{"formula": "rhombohedral Zn8AgSe9", "sg": "R3m, rhombohedral", "case": "well-separated dopants", "xc": "DFT-r2SCAN", "pairwise interaction energy ΔE_int (positive = repulsive) [eV]": -0.127}